First-principles data

Li4CaSe2I2 [P4/mmm] | PBE+D3 | volume 26 Å³ per atom
tetragonal TaMoCo$_{6}$ [P4/mmm] | PBEsol | electronic DOS in a window of about ±0.2 eV centered on the Fermi energy 0.958 states/eV per atom
hexagonal LaGaGe [P$\bar{6}$m2] | PBE | E$_{form}$ -0.7 eV atom⁻¹
cubic NaSrIn$_{3}$P$_{4}$ [P$\bar{4}$3m] | r2SCAN | volume 28 Å³ per atom
orthorhombic Pt$_{2}$GeSi [Pmc2$_{1}$], +2% equibiaxial strain in (001) | SevenNet-0 (machine-learned potential) | volume 16 Å³ per atom
tetragonal Sn$_{2}$Hg$_{3}$Se$_{4}$Te [I4mm] | LDA (remark: doubtful) | electronic DOS in a window of about ±0.2 eV centered on the Fermi energy 0.320 states/eV per atom
orthorhombic Zr$_{5}$TiN$_{6}$ [Pmmm], -3% equibiaxial strain in (001) | AM05 | calculated VBM–CBM gap 0.0 eV
monoclinic ZrGe$_{3}$Si$_{2}$N$_{8}$ [C2], under biaxial strain of +3% in the (001) plane, other dimensions fixed | PET-OMAD-S (machine-learned potential) | strain energy E$_{s}$ 23.84 meV atom⁻¹ | mean in-plane normal stress in the tension-positive convention 10.85 GPa
Pt5NiGe3Si [Amm2], +1.5% shear strain between [010] and [100] | MACE-MPA-0 (machine-learned potential) | strain energy E$_{s}$ 0.511 meV atom⁻¹ | shear stress τ 0.697 GPa
rhombohedral Li$_{2}$Sn$_{2}$C$_{3}$ [R3m], under an applied pressure of 4 GPa | PBEsol | ΔV/V -3.913 %
tetragonal MgMn$_{3}$Te$_{4}$ [P$\bar{4}$m2] | HSE06 | magnetic moment 0.0 μB/atom
trigonal MgSnP$_{2}$ [P3m1] | HSE06 | calculated minimum vertical band gap 0.276 eV
monoclinic W$_{2}$MoGe$_{3}$Si$_{3}$ [Cm], -0.75% uniaxial strain parallel to [001] | PBE | volume 15 Å³ per atom
cubic AuIn [Fm$\bar{3}$m] | PBE | electronic DOS in a window of about ±0.2 eV centered on the Fermi energy 0.359 states/eV per atom | energy relative to the P4/mmm phase -73.93 meV atom⁻¹
hexagonal Mn$_{2}$OS [P$\bar{6}$m2], under an applied pressure of 10 GPa | PBEsol | a-axis length 2.914 Å | c lattice constant 5.503 Å | average distance from each atom to its closest neighbor 2.157 Å | average distance from the Mn site to its 8 nearest neighbors 2.318 Å
rhombohedral HgRuAs$_{2}$ [R3m] | PBE | electronic DOS in a window of about ±0.2 eV centered on the Fermi energy 0.818 states/eV per atom | average band velocity magnitude at E$_{F}$ 3.680 10⁵ m/s
rhombohedral Sn$_{4}$S$_{7}$Se [R3m] | MACE-MPA-0 (machine-learned potential) | lowest ω$_{opt}$(Γ) (< 0 if imaginary) 56.20 cm^-1
rock-salt CsI, +1.5% equibiaxial strain in (001) | GW (G0W0@PBE) | calculated minimum vertical band gap 5.919 eV [measured: unstrained CsI (Pm-3m): band gap = 6.4 eV (host lattice of activated phosphor)]
fluorite-type CoSi2 [Fm-3m] | PBE | lowest ω$_{opt}$(Γ) (< 0 if imaginary) 324.1 cm^-1
hexagonal Ta$_{2}$InSnS$_{4}$ [P$\bar{6}$m2], -1.5% uniaxial strain parallel to [0001] | PET-OMat-S (machine-learned potential) | volume 21 Å³ per atom
hcp Ru [P63/mmc], +2% biaxial strain in the (0001) plane, other dimensions held | PBEsol | average distance from each atom to its closest neighbor 2.649 Å | minimum distance from Ru to its nearest neighbors 2.649 Å | longest Ru–neighbour distance in the first coordination sphere 2.745 Å
HfSeTe, sheet, on the lattice of WSeTe | LDA | electronic DOS in a window of about ±0.2 eV centered on the Fermi energy 0.911 states/eV per atom
rhombohedral ZrNiSi$_{4}$ [R$\bar{3}$m], at the lattice parameters of TiNiSi$_{4}$ | r2SCAN | electronic DOS in a window of about ±0.2 eV centered on the Fermi energy 0.237 states/eV per atom
1T-HfS$_{2}$ [P$\bar{3}$m1] | LDA | volume 20 Å³ per atom
tetragonal MnFePd$_{6}$ [P4/mmm] | PET-OMat-S (machine-learned potential) | E$_{form}$ -0.2 eV atom⁻¹
orthorhombic WMo$_{2}$VSe$_{8}$ [Pmm2] | GFN1-xTB (tight binding) (remark: doubtful: it relaxed to a cell whose proportions differ from the given one's by over 8%; without LO-TO splitting) | highest phonon wavenumber at q = 0 (without LO–TO splitting) 292 cm^-1
TaSiC2 [Pm] | r2SCAN | volume 12 Å³ per atom
hexagonal V$_{3}$Fe$_{3}$Sn$_{2}$ [P$\bar{6}$m2], +4.5% uniaxial strain parallel to [0001] | PBE | a-axis length 5.494 Å | c lattice constant 4.604 Å | D$_{calc}$ 7.695 g/cm^3 | average distance from each atom to its closest neighbor 2.546 Å | minimum distance from Fe to its nearest neighbors 2.460 Å | longest Fe–neighbour distance in the first coordination sphere 3.034 Å
rhombohedral Ga$_{2}$Al$_{3}$N$_{5}$ [R3m] | PET-OMat-S (machine-learned potential) | E$_{form}$ -1.1 eV atom⁻¹
trigonal In$_{2}$GaAl$_{3}$N$_{6}$ [P3m1] | LDA | lowest ω$_{opt}$(Γ) (< 0 if imaginary) 80.22 cm^-1 | mean clamped-ion dielectric constant 6.870 | orientationally averaged refractive index in the long-wavelength limit 2.621 | optical birefringence (extraordinary minus ordinary) 0.076
monoclinic Cu$_{3}$PS$_{2}$Se$_{2}$ [C2], shear strain of +4.5% between the [100] and [010] directions | PET-OMat-S (machine-learned potential) (remark: without LO-TO splitting) | highest phonon wavenumber at q = 0 (without LO–TO splitting) 419 cm^-1
PbSc2TiO6 [R32] | PBE | electron effective mass m* 1.79 m₀